Simulation summary

Compound & System & Theory & Remark & Change in work function after coating, taken as the vacuum-level step with band bending neglected [eV] \\
\hline
bare anatase TiO2(101) & ordered monolayer of the phosphonic acid C8H19O3P (R-PO(OH)2 → RPO3H* + H*, R = octyl, H* on a surface anion), 2.58 molecules per nm², 1 per cell & r2SCAN+rVV10 on rev-vdW-DF2 geometries & this kind of calculation missed its lab check; such changes were mostly too negative & -1.34 \\